Calculated properties

Compound; Symmetry; Case; Theory; Remark; Marcus electron-capture barrier, q = -1 [eV]; non-radiative hole-capture barrier by Marcus theory, starting from charge state -2 [eV]
4H-silicon carbide; P63mc, #186; defect pair of B on the C site and a Si-site vacancy, on the hexagonal site of Si and the quasi-cubic site of C, net spin 2 μB at charge -1 and 1 μB at charge -2; DFT-r2SCAN; "the same atoms are lower as another defect; such barriers missed their lab check, and real ones can be far lower"; 0.08; 2.29